{"compound": "312 MAX phase C2SnTi3", "method": "r2SCAN", "bulk modulus [GPa]": 170}